First-principles data

In$_{5}$GaP$_{3}$Sb$_{3}$ (No. 156), Sb-site Bi (site 1 of 3), substitution level 1/9; r2SCAN; a-axis length 4.356 Å; c-axis lattice parameter 21.50 Å; average bond length at the dopant site (4 nearest neighbors) 2.839 Å; ΔV/V (per-atom volumes) 0.486 %
R-phase BiFeO$_{3}$, Bi-site vanadium, substitution level 1/8; r2SCAN; a-axis length 5.520 Å; c-axis lattice parameter 13.81 Å; average bond length at the dopant site (6 nearest neighbors) 2.111 Å; ΔV/V (per-atom volumes) -2.423 %